HSE06 predicts that Na₃Ag₃As₂ (space group R3̄m) (+3.6% uniaxial deformation along [11̄00]) has a computed minimum vertical band gap of 1.068 eV, a strain energy E_s of 2.170 meV atom⁻¹ and a σ (uniaxial, tension positive) of 0.839 GPa.
PBEsol gives LaMnAl₆ (space group P4/mmm) (ferromagnetic (001) planes stacked antiferromagnetically) a density of states N(E) averaged over approximately E_F ± 0.4 eV of 0.532 states/eV per atom, a maximum spin magnetic moment on a single atom of 2.334 Bohr magnetons and a total energy relative to the ferromagnetically initialized calculation of 18.87 meV per Mn atom.
rSCAN predicts that ReFeGe (space group P6₃/mmc) (remark: doubtful: it includes the strain energy of another functional's geometry) has a formation energy of 0.3 eV atom⁻¹.
r2SCAN gives Mg₂ScAg (space group I4/mmm) a volume of 21 Å³ per atom.
r2SCAN+D3(BJ) gives C₃HFTe₃ (space group P2₁/c) (at p = 4 GPa) a density of states N(E) averaged over approximately E_F ± 0.4 eV of 0.142 states/eV per atom.
HSE06 gives CsAuC₂ (space group P4₂/mmc) a formation energy of 0.1 eV atom⁻¹.
HSE12 predicts that C₂₀Cl₁₄N₄ (space group P1̄) (at p = 3 GPa) has a computed electronic band gap of 2.3 eV.
PBEsol predicts that cubic BaZrO3 (space group Pm-3m) (remark: doubtful) has a directional harmonic mean hole mass ⟨1/m_h*⟩⁻¹ of 1.217 mₑ.
r2SCAN gives Cs₂ScI₅ (space group P4/mmm) (-1.5% uniaxial deformation along [001]) a volume of 50 Å³ per atom.
r2SCAN gives Zr₃TiHf₂Ge₄ (space group Amm2) a density of states N(E) averaged over approximately E_F ± 0.2 eV of 0.733 states/eV per atom.
r2SCAN gives CaPtSn (space group P213) a formation energy of -0.9 eV atom⁻¹.
HSE06 gives Sc4TeSe5 (space group C2) (+2.4% uniaxial strain along [100]) a longest Te bond length in the first coordination shell of 2.888 Å and an average transverse strain of -0.743 %.